Calculated properties

With DFT-PBEsol, we obtain for Hf4CuGa (I422) (remark: without LO-TO splitting) a maximum zone-center phonon frequency (no LO-TO splitting) of 282 cm^-1.
With SevenNet-0+D3(BJ) (machine-learned potential), we obtain for RbSrCO3F (P-6m2, #187) a formation enthalpy of -2.52 eV atom⁻¹.
With DFT (r2SCAN), we obtain for Sb2Te2SeS (P-1) (remark: doubtful: this method may have relaxed the cell to another structure than the given one) a formation enthalpy of -0.16 eV atom⁻¹.
Calculations on Au2SnInSb (gold tin indium antimonide) (P3m1, #156) with PET-OMat-S (machine-learned potential) (remark: without LO-TO splitting) yield a maximum zone-center phonon frequency (no LO-TO splitting) of 129 cm^-1.